2H-molybdenum(IV) sulfide [P63/mmc], substitutional Bi on the Mo site, biaxial ε_∥ = +1% on (0001), doping level 1/8 by PBE+D3(BJ) (remark: doubtful) -> net spin moment of the cell 0.999 μB